DFT (PBEsol) run on ordered Cs0.2K0.8Cl in Immm finished: enthalpy of formation = -1.99 eV/atom
hybrid DFT (HSE06) run on Ba3CoN2O in P4/mmm finished: enthalpy of formation = -1.11 eV/atom
RPA@r²SCAN run on MgSc2O in R3m (remark: doubtful: it includes the strain energy of another functional's geometry) finished: enthalpy of formation = -1.50 eV/atom
DFT (r2SCAN) run on Sr2TiO3F2 in P4/nmm finished: enthalpy of formation = -3.68 eV/atom